DFT results

Compound & Space group & Case & Theory & Calculated VBM–CBM gap [eV] \\
\hline
Mo$_2$IrNiSi$_2$ (molybdenum iridium nickel silicide) & F$\bar{4}$3m, No. 216 & 8 GPa & AM05 & 0.00 \\
VSn$_2$Se$_6$ (vanadium tin selenide) & C2/m, No. 12 & - & MS-PBEl & 0.00 \\
cubic Na3SbSe4 & I-43m & at 4.5 GPa & DFT (LDA) & 0.55 \\
Sc$_5$SeS$_4$ & R$\bar{3}$m, No. 166 & - & DFT (PBEsol) & 0.00 \\